DFT results

In the lab, AlPO4 (P3221) shows a bulk modulus of 29.3 GPa (berlinite, single crystal, 298 K, adiabatic). berlinite (aluminum orthophosphate) in P3_221, No. 154 was studied in r²SCAN+rVV10, where its bulk modulus equals 37 GPa.
Within r2SCAN meta-GGA, Ti4NbAl in P3m1, No. 156 is found to have a bulk modulus of 122 GPa.